Calculated properties

LaNi$_{2}$Sn in R$\bar{3}$m, rhombohedral / DFT (PBEsol) / bulk modulus K: 87 GPa
Cs$_{2}$PoCl$_{6}$ in Fm$\bar{3}$m, cubic / DFT-LDA / conduction-band effective mass: 0.63 m₀